## monoclinic (P21/c) HfO2 with La on 6.25% of the cation sites and Ta on 6.25% of the cation sites, clamped to the polar phase's (001) plane at 0% biaxial strain, in its own lowest orientation, one quasi-random Hf28La2Ta2O64 cell
r2SCAN results
remark: not checked against measurements
average clamped static dielectric constant: 19.4
clamped out-of-plane static dielectric constant with the long axis normal to the film and the 2-fold axis in-plane: 16.1
average ion-clamped dielectric constant ε∞: 4.63
minimum principal value of the static relative permittivity tensor at fixed strain: 15.7
intermediate principal static dielectric constant at constant strain: 20.9
highest principal static relative permittivity at constant strain: 21.5

## monoclinic HfO2 (P21/c), interstitial Hf, charge +3, spin 1/2, about C1 symmetry, nucleus: Hf with 7 O at 2.06 to 2.19 Å, 3.28 Å from the atom with the most spin
HSE06 results
remark: hardly checked against measurements for such a metal; the orbital term is left out, and may be large; the isotropic part lacks core polarization
smallest-magnitude principal value of the ¹⁷⁷Hf hyperfine tensor: 5.92 MHz
principal component of A(¹⁷⁷Hf) with the second-largest magnitude: 6.03 MHz
hafnium-177 hyperfine interaction tensor eigenvalue farthest from zero: 6.59 MHz

## CH2* on Si-terminated PtSi(011) (setting with b < a < c)
RPBE//rev-vdW-DF2 results
remark: the same calculation in rev-vdW-DF2 missed its lab check
formation energy (reference species: CH4(g), H2(g)): 1.31 eV

## perovskite DyAlO3, stress-free, space group Pnma, pseudocubic axes a ≤ b ≤ c, single domain at 0 K and fixed strain
r²SCAN+rVV10 with PBEsol's Born charges and ε∞ results
remark: not checked against measurements
ΔD/(ε0 ΔE) along c between E = ±1 MV/cm: 16.8
field-induced polarization at 1 MV/cm along the c axis: 1.40 μC/cm²
Wst (1 MV/cm, E ∥ c): 0.70 J/cm³

## gaseous NFCl2, name: dichlorofluoroamine
ωB97M-V//ωB97X-D3(BJ) results
IE_v: 11.11 eV

## wurtzite GaN (No. 186), nearest-neighbor Fe_Ga–H_i pair, charge 0, spin 2, about Cs symmetry, nucleus: Ga with 4 N at 1.93 to 1.95 Å, 3.24 Å from the atom with the most spin, mean of 2 alike
HSE06 results
remark: the isotropic part lacks core polarization
⁶⁹Ga isotropic hyperfine coupling: 13.5 MHz
b(⁶⁹Ga) (axial hf term, A∥ = a + 2b): 1.21 MHz

## dissociation of Al(N(CH3)2)2F* into Al(N(CH3)2)F* and N(CH3)2* on Al-terminated γ-TiAl(110)
rev-vdW-DF2 results
remark: this method puts whole depositions too far uphill
reaction energy with each species adsorbed separately: 0.31 eV

## dissociation of adsorbed HN(CH3)2 into N(CH3)2* and H* on Al-terminated Al3Ti(110)
optB88-vdW//rev-vdW-DF2 results
remark: the same calculation in rev-vdW-DF2 missed its lab check
barrier height from the adsorbed reactant to the transition state: 1.16 eV
transition-state energy relative to the gas-phase reactant: -0.01 eV

## amorphous In-Zn oxide (In:Zn = 1:5), O atom (neighbours Zn at 1.89 Å (which has 4 O), Zn at 1.92 Å (4 O), Zn at 1.96 Å (4 O), Zn at 2.04 Å (5 O); 3.36 Å from the defect) at an O vacancy (charge +2; the missing O was bonded to 4 Zn; nearest metals Zn at 1.7 Å, Zn at 2.1 Å, Zn at 2.9 Å, Zn at 2.9 Å and Zn at 3.0 Å)
HSE06 ΔSCF on r²SCAN geometries results
remark: not checked against measurements; a learned potential made the glass; without the cell's charged background, about 0.2 eV higher per unit of positive charge
ΔBE(O 1s) relative to the O mean in the defect-free film: -0.46 eV

## pristine bixbyite Sc2O3(111) surface, reaction Sc(acac)* + Hacac(g) → Sc(acac)2* + H* (on O) at a top Sc atom (originally bonded to 5 O), in-plane supercell area: 1.67 nm2
ωB97M-V//r²SCAN+rVV10 results
remark: not checked against measurements; a state may be metastable
ligand-uptake reaction energy: -1.89 eV

## hexagonal Na1 Sb3 Zn4 (No. 194), r2SCAN-relaxed structure
HSE06 + Boltzmann transport with a constant relaxation time results
remark: the same calculation in r2SCAN missed its lab check on Hall coefficients for a constant mean free path; its Fermi surface is small, so slight doping could change this greatly; it has a gap, or nearly one, in some functional, so may be no metal; the mean Hall coefficient's sign depends on the scattering that is assumed; may not be converged; so anisotropic that a polycrystal's value can lie far from the mean
ordinary low-field Hall coefficient RH for B ∥ a at 295 K (negative for electrons): -136 ×10⁻¹⁰ m³/C
RH (ordinary, B → 0, B ∥ c, T = 295 K, negative if electron-like): -2000 ×10⁻¹⁰ m³/C
ordinary RH at 295 K (low-field limit, directional average, negative if electron-like): -756 ×10⁻¹⁰ m³/C

## α-cristobalite SiO2(101) slab with 4.9 Si-bound CH3 per nm² of surface, surface Si atom (bonded to 3 O, and to F of the adsorbate; 2.3 Å below the adsorbate-free surface's top heavy atom) beside reacted WF6 (split into CH3F5W (with CH3 from the slab, with no bond to the surface) and F (on Si)), 0.61 nm⁻² coverage
PBEsol ΔSCF on r²SCAN+rVV10 geometries results
remark: its lab check passed, but had no case like this; other products may be lower
Si 2p3/2 core-level binding energy (CLBE, from the surface's pre-adsorption vacuum level, aligned to one measured peak): 107.88 eV
Si 2p3/2 BE shift from the substrate signal: 0.66 eV

## Ir(111)-(2×2) with 0.25 ML of O in fcc sites, C atom (bonded to 3 H and C) of intact adsorbed EtSH, 0.98 nm⁻² coverage
r²SCAN ΔSCF on r²SCAN+rVV10 geometries results
remark: its lab check passed, but had no case like this; the hole is probably overscreened in this small cell
carbon 1s electron binding energy below the Fermi level after calibration against a single experimental peak: 285.18 eV

## gas-phase reaction Ge2H6 + NH3 → GeH3(NH2) + GeH4
CCSD(T)//PBE0-D3(BJ) results
remark: not checked against measurements
ΔrH(298 K): 33.5 kJ mol⁻¹

## PH2(ads) → PH(ads) + H(ads) on Si-terminated RhSi(011) (MnP type, axes b < a < c)
rev-vdW-DF2 results
remark: not checked against measurements
reaction energy with each species adsorbed separately: -0.16 eV

## gas-phase dissociative attachment (e + Ru(C2H4)(CO)3 → CO + Ru(C2H4)(CO)2⁻)
r²SCAN-D4//ωB97X-D3(BJ) results
remark: not checked against measurements
0 K thermochemical limit for the reaction: 0.19 eV

## cubic Al1 As4 In3 (No. 215), Na_In, chemically ordered alloy
r²SCAN+rVV10 results
nearest-neighbour distance dNN of Na (neighbour: As), charge 0: 2.75 Å
off-centre displacement of the Na atom at charge 0: 0.36 Å
nearest-neighbour distance dNN of Na (neighbour: As), charge -1: 2.71 Å
off-centre displacement of the Na atom at charge -1: 0.34 Å
nearest-neighbour distance dNN of Na (neighbour: As), charge -2: 2.66 Å
off-centre displacement of the Na atom at charge -2: 0.04 Å

## amorphous ternary oxide containing indium and zinc in a mole ratio of 2 to 1, O atom (bonded to 2 In and 2 Zn at 1.98 to 2.19 Å), melt-quench model no. 2, without defects
r2SCAN results
remark: such values missed their lab check; a learned potential made the glass
oxygen-17 quadrupolar coupling C_Q: 2.10 MHz
electric field gradient asymmetry parameter: 0.49

## gas-phase dissociative ionization e⁻ + MgMe(NH2) → Mg(NH2) + CH3⁺ + 2 e⁻
PBE0-D3(BJ)//ωB97X-D3(BJ) results
remark: not checked against measurements
0 K thermochemical limit for the reaction: 12.59 eV

## AlI adsorbed on Mo(110)
RPBE//rev-vdW-DF2 results
remark: the same calculation in rev-vdW-DF2 missed its lab check
adsorption energy E_ads (negative = bound): -2.39 eV
energy of formation from Al(s), HI(g) and H2(g): -1.98 eV

## interstitial O at the 180° domain wall on (010) in polar orthorhombic (Pca21) Hf0.5Zr0.5O2, no reversal of the tetragonal pattern, no shift between polar layers, [001]-ordered alternating cation planes, defect charge -2 e, site (0, 0, 0.5) in the nonpolar parent cell, areal defect density on the wall 1/(53 Å²)
PBEsol on r²SCAN+rVV10 geometries results
remark: not checked against measurements; the defect partly reverses its neighbours; the defect changes its form as the wall passes; a layer can be half reversed, so the wall's places are only nominal; the extra O can hold its layer partly reversed; the wall slides freely from some places; the wall is held partway through a step, so it depends on the defects' spacing; uncorrected for its images' field, which can attract the wall
defect–domain-wall binding energy (positive = attractive): 0.072 eV

## gas-phase dissociative electron attachment e⁻ + Me2C=CH2 → CH3C(CH2)2⁻ + H, parent molecule: isobutene
ωB97M-V//ωB97X-D3(BJ) results
remark: not checked against measurements
0 K thermochemical limit for the reaction: 3.26 eV

## tetragonal P42/nmc Hf0.5Zr0.5O2 with La and Ta substituting 3.12% and 3.12% of the cations, respectively, zero pressure, one Hf15Zr15LaTaO64 SQS
r2SCAN results
remark: the same calculation in r2SCAN+rVV10 missed its lab check; the tetragonal cell is distorted, and is tetragonal only on average; functionals disagree widely
average clamped static dielectric constant: 35.7
minimum principal value of the static relative permittivity tensor at fixed strain: 18.5
intermediate principal static dielectric constant at constant strain: 37.9
highest principal static relative permittivity at constant strain: 50.8

## pair of neutral Ti and Ga atoms in vacuum, lowest-energy state found, zero impact parameter, as a function of c.m. collision energy
scalar-relativistic CCSD(T) results
remark: not checked against measurements
distance of closest approach at 1 eV: 1.983 Å
distance of closest approach at 3 eV: 1.796 Å
distance of closest approach at 10 eV: 1.535 Å
distance of closest approach at 30 eV: 1.272 Å
distance of closest approach at 100 eV: 0.992 Å
distance of closest approach at 300 eV: 0.743 Å

## H-passivated Si(110), reaction GaCH3(g) + H* → GaH(CH3)* (insertion in a surface bond) at a surface Si atom, computational cell spanning 1.25 nm^2
r²SCAN+rVV10 results
remark: its k-points omit Γ, so the gap may be too wide
E_HOMO (slab, vs. vacuum, before reaction): -5.30 eV
vacuum-aligned lowest empty level of the slab before the surface reaction: -3.23 eV

## aluminum-doped SiGe (F-43m) with a dopant concentration of 7.3×10²⁰ atoms/cm³ (3.12% of the silicon replaced), ordered alloy, neutral dopants in a periodic supercell, undoped r2SCAN lattice parameters, without SOC
r2SCAN results
remark: the same calculation in HSE06 missed its lab check
computed change in the gap between the host-like VBM and CBM on doping: -0.046 eV

## rutile-phase TiO2, (001) epilayer, in-plane strain ε∥ = +0.5%, space group I212121, rutile prototype axes a ≤ b
r²SCAN+rVV10 results
remark: not checked against measurements; its symmetry isn't settled
lattice constant a: 4.607 Å
lattice parameter b: 4.607 Å
c: 2.942 Å
cell volume per formula unit: 31.21 Å³

## amorphous ternary oxide containing indium and zinc in a mole ratio of 1 to 3, O atom (bonded to 2 In and 2 Zn; 2.68 Å from the defect) at interstitial H (charge -1; as a hydroxyl; nearest metals Zn at 2.6 Å, In at 2.7 Å, In at 2.8 Å, Zn at 2.9 Å and Zn at 2.9 Å)
r2SCAN results
remark: not checked against measurements; a learned potential made the glass; it may ionize in a larger cell; metals trap two of the electrons, and in HSE06 such forms are almost never as stable as charge +1; without the cell's charged background, about 0.2 eV higher per unit of positive charge; with the core hole its sign may differ
ΔEB(O 1s, initial state) with respect to the pristine-film O average: 0.30 eV
initial-state chemical shift of the O 1s XPS binding energy from the same atom's defect-free value: -0.06 eV

## orthorhombic B1 Cl6 Sc4 (No. 55), r2SCAN-optimized geometry with lattice parameters c < a < b
LAK + Boltzmann transport with a constant mean free path results
remark: the same calculation in r2SCAN missed its lab check; so anisotropic that a polycrystal's value can lie far from the mean
single-band carrier concentration at 295 K from the absolute value of the mean RH: 0.114 ×10²² cm⁻³

## hydrogen-terminated 4H-SiC(0001) surface with one H bonded to each topmost Si, reaction Si-H* + SiMe3(NMe2) → Si-SiMe3* + HNMe2 (SiMe3(NMe2) = (dimethylamino)trimethylsilane), 0.98 nm² slab cell, gas phase at 10 Pa
transition-state theory on optB88-vdW//r²SCAN+rVV10 results
remark: r2SCAN+rVV10 missed its lab check on sticking probabilities; on the hexagonally stacked one of this polytype's two terraces
log10 of the site-normalized net reaction rate in s⁻¹ at 150 °C, with competing channels neglected: -30.3
log10 of the site-normalized net reaction rate in s⁻¹ at 250 °C, with competing channels neglected: -25.0
log10 of the site-normalized net reaction rate in s⁻¹ at 350 °C, with competing channels neglected: -21.4
log10 of the site-normalized net reaction rate in s⁻¹ at 450 °C, with competing channels neglected: -18.7

## dissociation of adsorbed Si3H8 into adsorbed SiH3SiH2SiH2 and H on O-covered, Si-terminated tetragonal MoSi2(112) (12.1 O nm⁻²), periodic surface cell of 1.24 square nanometres
RPBE//rev-vdW-DF2 results
remark: the layer has a lower arrangement that the search missed; the surface itself rearranges; may include a further rebuilding of the surface; any barrier to entering the layer is left out; the saddle is mainly another motion than the bond's breaking
transition-state energy relative to the gas-phase reactant: 1.17 eV

## tetragonal P4mm PbTiO3(001) ferroelectric capacitor with Pt(001) electrodes under short-circuit boundary conditions, 17 cation planes thick, ending in TiO2, at -3% biaxial strain, fcc Pt strained to fit the film, abrupt single-domain model, planes counted from the interface that the polarization points away from
r²SCAN+rVV10 results
remark: not checked against measurements
average atoms-in-molecules (AIM) charge per cation in cation layer 13: 2.26 e
average atoms-in-molecules (AIM) charge per cation in cation layer 14: 1.42 e
average atoms-in-molecules (AIM) charge per cation in cation layer 15: 2.26 e
average atoms-in-molecules (AIM) charge per cation in cation layer 16: 1.44 e
average atoms-in-molecules (AIM) charge per cation in cation layer 17: 2.12 e